First-principles data

| Crystal | Case | Theory | Remark | Initial-state In 1s core-level shift (CLS) from the mean In binding energy in the defect-free film [eV] | Change in the atom's initial-state In 1s binding energy on introducing the defect [eV] |
|---|---|---|---|---|---|
| amorphous InGaZnO4 of low density (5.24 g/cm³) | In atom (bonded to 5 O; 2.57 Å from the defect) at interstitial H (charge +1; as a hydroxyl; nearest metals Ga at 2.4 Å, In at 2.6 Å, Zn at 3.2 Å, Zn at 3.4 Å and Ga at 3.8 Å) | r2SCAN meta-GGA | not checked against measurements; a learned potential made the glass; the structure isn't a minimum in HSE06; without the cell's charged background, about 0.2 eV higher per unit of positive charge; with the core hole its sign may differ | 0.28 | 0.30 |